Calculated properties

B-tantala, uniaxially strained by +2.25% along [100] | MACE-MPA-0 (machine-learned potential) | E_strained − E_unstrained 4.325 meV atom⁻¹ | uniaxial stress (tension positive) 4.949 GPa
CuInSnTeSe3 in P1, No. 1, uniaxially strained by +2.4% along [010] | PET-OMat-S (machine-learned potential) | E_strained − E_unstrained 1.372 meV atom⁻¹ | uniaxial stress (tension positive) 0.636 GPa